Calculated properties

Within r2SCAN-L, Ni3Si (Pm-3m) is found to have an average DOS within approximately ±0.4 eV of the Fermi level of 0.642 states/eV per atom.

RuCo2Ni (P4/mmm) was studied in DFT (LDA), where its average DOS within approximately ±0.4 eV of the Fermi level equals 1.664 states/eV per atom, its spin polarization near the Fermi level equals -8.38 % and its largest on-site spin moment equals 1.203 μB.

A neutral Ti-on-Ni antisite (13-fold site) in Ti3Co4Ni2Al3 (P4mm) (48-atom cell) was studied in DFT-PBEsol, where its average DOS within approximately ±0.4 eV of the Fermi level equals 0.855 states/eV per atom and its spin polarization near the Fermi level equals 0.63 %.

Within DFT-PBEsol, rhombohedral Au₆GaZn₈ (No. 148) is found to have an average DOS within approximately ±0.4 eV of the Fermi level of 0.264 states/eV per atom, a Hill shear modulus of 26.73 GPa, an E_VRH of 74.41 GPa, an elastic stiffness c11 of 149.0 GPa, an elastic stiffness c12 of 99.44 GPa and an elastic stiffness c13 of 89.89 GPa.

A scandium substitutional on tantalum in C15 TaV₂ (x_Sc = 25%) was studied in DFT-r2SCAN, where its average DOS within approximately ±0.4 eV of the Fermi level equals 1.526 states/eV per atom.

A neutral interstitial carbon atom in orthorhombic La₃OZn (No. 74) (supercell of 30 atoms) was studied in DFT-HSE06 (remark: doubtful: the cell, or its vacuum, may be too small for this result), where its average DOS within approximately ±0.4 eV of the Fermi level equals 0.506 states/eV per atom.

Within DFT-HSE06, a neutral vacancy on the titanium sublattice in monoclinic Si₄TiV (No. 12) (supercell of 36 atoms) is found to have an average DOS within approximately ±0.4 eV of the Fermi level of 0.258 states/eV per atom.

A gallium substitutional on zinc in trigonal EuSb₂Zn₂ (No. 164) ((0001) biaxial strain ε∥ = -2% (ordered-cell indexing), 1 of 12 sublattice sites) was studied in DFT-HSE06, where its average DOS within approximately ±0.4 eV of the Fermi level equals 0.129 states/eV per atom, its spin polarization near the Fermi level equals 24.09 %, its total spin moment ms of the cell equals 42.34 μB and its largest on-site spin moment equals 6.935 μB.